{"compound": "hexagonal ordered W0.5Mo0.5Ru3", "space_group": "P-6m2", "method": "r2SCAN", "electronic density of states near the Fermi level (within about 0.4 eV) [states/eV per atom]": 0.969}